Simulation summary

interstitial O atom in the vicinity of the a-SiO₂/a-InGaZnO₄ interface, 0.4 Å into the amorphous InGaZnO4 from interface 2, bonded to 1 O + 1 Si at charge +1, bonded to 1 Si + 1 Zn at charge -2; HISS (remark: one site in one model; the defect moves or rebonds away from this site; not converged with the cell's size; the same calculation in HSE06 missed its lab check); thermodynamic transition level ε(0/-2) relative to the valence band maximum of amorphous InGaZnO₄ 2.27 eV
missing O atom with 2 H atoms added, near the boundary of amorphous Al₂O₃ on amorphous InGaZnO₄, a-Al₂O₃ side of interface 1, d = 0.6 Å; HISS (remark: one site in one model; the passivant doesn't stay bonded at the defect; the same calculation in HSE06 missed its lab check); thermodynamic transition level ε(+4/+2) relative to the valence band maximum of amorphous InGaZnO₄ 3.28 eV